## TaW6 intermetallic [I4/mmm, tetragonal]
r2SCAN+SOC results
formation energy: -0.06 eV per atom

## As2BaMg2O8 [R-3, rhombohedral]
r2SCAN results
lattice constant a: 5.004 Å
lattice constant c: 23.41 Å